Computed values

We ran r²SCAN molecular dynamics on the recoil ejection of AlF from the surface of initially bare Al(111), then modified (added F: 7.3 per nm²) (kick along the outward normal to the group AlF as a whole with ligands that it shared with its neighbours, which has 7 Al-Al and 1 F-Al bonds to the surface and whose Al lies 4.69 Å below the highest atom, 0.83 nm² cell at 0 K, one trajectory after a recoil of 5.364 eV) and found that its vertical displacement of AlF at 126.13 fs is 3.52 angstrom, its vertical displacement of AlF at 168.63 fs is 4.03 angstrom, its vertical displacement of AlF at 224.2 fs is 4.52 angstrom, its vertical displacement of AlF at 289.58 fs is 5.02 angstrom and its vertical displacement of AlF at 358.23 fs is 5.51 angstrom.